First-principles data

Calculations on Rh2PdSi2 (P4/mbm) with SevenNet-0 (machine-learned potential) yield a stiffness matrix element C44 of 30.22 GPa, a Poisson's ratio (Hill) of 0.421, an aggregate compressional wave velocity VP of 5.332 km s⁻¹, a polycrystalline transverse sound velocity of 1.972 km s⁻¹ and a Debye temperature from elastic constants of 278.2 K.
With PET-MAD-S 1.6 (machine-learned potential), we obtain for BaCa6 (#148) a stiffness matrix element C44 of 6.40 GPa, a Poisson's ratio (Hill) of 0.323, an aggregate compressional wave velocity VP of 3.621 km s⁻¹, a polycrystalline transverse sound velocity of 1.852 km s⁻¹ and a Debye temperature from elastic constants of 173.1 K.
With hybrid DFT (HSE06), we obtain for RbLiTe (P4/nmm) a stiffness matrix element C44 of 9.09 GPa, a Poisson's ratio (Hill) of 0.250, an aggregate compressional wave velocity VP of 3.006 km s⁻¹, a polycrystalline transverse sound velocity of 1.735 km s⁻¹ and a Debye temperature from elastic constants of 179.8 K.
Calculations on BaCaPb (#129) with SevenNet-0 (machine-learned potential) (remark: doubtful: it relaxed to a cell whose proportions differ from the given one's by over 8%) yield a stiffness matrix element C44 of 9.80 GPa, a Poisson's ratio (Hill) of 0.336, an aggregate compressional wave velocity VP of 2.680 km s⁻¹, a polycrystalline transverse sound velocity of 1.331 km s⁻¹ and a Debye temperature from elastic constants of 129.6 K.
Calculations on Ag2Cu5 (#139) with MACE-MPA-0 (machine-learned potential) yield a stiffness matrix element C44 of 60.26 GPa, a Poisson's ratio (Hill) of 0.372, an aggregate compressional wave velocity VP of 4.064 km s⁻¹, a polycrystalline transverse sound velocity of 1.835 km s⁻¹ and a Debye temperature from elastic constants of 257.0 K.
With MACE-MPA-0+D3(BJ) (machine-learned potential), we obtain for Mg2SeCl2 (#164) a stiffness matrix element C44 of 17.43 GPa, a Poisson's ratio (Hill) of 0.181, an aggregate compressional wave velocity VP of 4.442 km s⁻¹, a polycrystalline transverse sound velocity of 2.773 km s⁻¹ and a Debye temperature from elastic constants of 328.5 K.
Calculations on Cd2STe (#122) with DFT (r2SCAN) yield a stiffness matrix element C44 of 23.25 GPa, a Poisson's ratio (Hill) of 0.357, an aggregate compressional wave velocity VP of 3.632 km s⁻¹, a polycrystalline transverse sound velocity of 1.711 km s⁻¹ and a Debye temperature from elastic constants of 184.5 K.
Calculations on Ni7Ge2Si (#139) with PET-OMat-S (machine-learned potential) yield a stiffness matrix element C44 of 97.91 GPa, a Poisson's ratio (Hill) of 0.333, an aggregate compressional wave velocity VP of 5.692 km s⁻¹, a polycrystalline transverse sound velocity of 2.847 km s⁻¹ and a Debye temperature from elastic constants of 411.2 K.
Calculations on TaRh2Ga (#123) with PET-MAD-S 1.6 (machine-learned potential) yield a stiffness matrix element C44 of 103.2 GPa, a Poisson's ratio (Hill) of 0.306, an aggregate compressional wave velocity VP of 5.028 km s⁻¹, a polycrystalline transverse sound velocity of 2.660 km s⁻¹ and a Debye temperature from elastic constants of 362.3 K.
Calculations on NaLiNb2Se4 (#164) with PET-MAD-S 1.6 (machine-learned potential) yield a stiffness matrix element C44 of 41.70 GPa, a Poisson's ratio (Hill) of 0.234, an aggregate compressional wave velocity VP of 4.716 km s⁻¹, a polycrystalline transverse sound velocity of 2.781 km s⁻¹ and a Debye temperature from elastic constants of 341.9 K.
With MACE-MPA-0 (machine-learned potential), we obtain for KNaCu2Te2 (#164) a stiffness matrix element C44 of 8.77 GPa, a Poisson's ratio (Hill) of 0.268, an aggregate compressional wave velocity VP of 3.336 km s⁻¹, a polycrystalline transverse sound velocity of 1.877 km s⁻¹ and a Debye temperature from elastic constants of 206.1 K.
Calculations on RuPtNi2Al4 (#99) with SevenNet-l3i5 (machine-learned potential) yield a stiffness matrix element C44 of 57.61 GPa, a Poisson's ratio (Hill) of 0.382, an aggregate compressional wave velocity VP of 5.307 km s⁻¹, a polycrystalline transverse sound velocity of 2.323 km s⁻¹ and a Debye temperature from elastic constants of 331.3 K.
Calculations on GeC (#136) with DFT (r2SCAN) yield a stiffness matrix element C44 of 130.5 GPa, an empirically estimated Vickers hardness of 19.56 GPa, a polycrystalline transverse sound velocity of 4.805 km s⁻¹ and a Debye temperature from elastic constants of 680.2 K.
With DFT (PBEsol), we obtain for RbCrSe2 (R3m) a stiffness matrix element C44 of 27.17 GPa, a largest on-site spin moment of 2.984 Bohr magnetons, a Poisson's ratio (Hill) of 0.257, an aggregate compressional wave velocity VP of 4.102 km s⁻¹, a polycrystalline transverse sound velocity of 2.344 km s⁻¹ and a Debye temperature from elastic constants of 269.4 K.
With DFT (PBEsol), we obtain for Al2S3 (#167) a stiffness matrix element C44 of 51.86 GPa, a Poisson's ratio (Hill) of 0.269, an aggregate compressional wave velocity VP of 7.800 km s⁻¹, a polycrystalline transverse sound velocity of 4.386 km s⁻¹ and a Debye temperature from elastic constants of 564.2 K.
With PET-MAD-S 1.6 (machine-learned potential), we obtain for KRbPt2F12 (#166) a stiffness matrix element C44 of 5.15 GPa, a frequency of the highest optical mode at Γ in the computed cell of 626.3 1/cm, an alloy formation enthalpy from the R-3m parent compounds RbPtF6 and KPtF6 of 0.866 meV atom⁻¹, a Poisson's ratio (Hill) of 0.314, an aggregate compressional wave velocity VP of 2.626 km s⁻¹ and a polycrystalline transverse sound velocity of 1.367 km s⁻¹.